[PBEsol] NiCu₁₁Sn₄ intermetallic (Pmm2, no. 25): density of states N(E) averaged over approximately EF ± 0.4 eV = 0.302 states/eV per atom
[r2SCAN] Ta₆Ga₅ intermetallic (P6₃/mmc, no. 194), Cd_Ga center (next to 8 Ta), sublattice concentration 1/20: density of states N(E) averaged over approximately EF ± 0.4 eV = 0.417 states/eV per atom
[HSE06] Mn₅Si₃ (manganese silicide) (P6₃/mcm, no. 193), Sn_Si center, sublattice concentration 1/12: density of states N(E) averaged over approximately EF ± 0.4 eV = 0.316 states/eV per atom, electron spin polarization in an energy window around EF = -28.90 %, total spin magnetic moment of the cell = 63.01 Bohr magnetons, maximum local spin moment = 3.752 Bohr magnetons
[r2SCAN] Ag₅Cu₂Al₇ intermetallic (P6̄m2, no. 187), Si_Al center (site 1 of 4), 3.57% Si-doped: density of states N(E) averaged over approximately EF ± 0.4 eV = 0.246 states/eV per atom
[r²SCAN+SOC] TiNb2Pt (P42/mmc), neutral Ti vacancy, 32-atom cell: density of states N(E) averaged over approximately EF ± 0.4 eV = 0.862 states/eV per atom
[OFR2] Ge₅Si₇Sn₄ (Cm, no. 8): density of states N(E) averaged over approximately EF ± 0.4 eV = 0.060 states/eV per atom
[vdW-DF3-opt2] Chevrel-phase Mo₆Se₈Y, P_Se center (next to 3 Mo and 1 Y), sublattice concentration 1/16: density of states N(E) averaged over approximately EF ± 0.4 eV = 0.350 states/eV per atom
[r²SCAN+SOC] Hf₃Ta₄C₇ (hafnium tantalum carbide) (Cm, no. 8): density of states N(E) averaged over approximately EF ± 0.4 eV = 0.247 states/eV per atom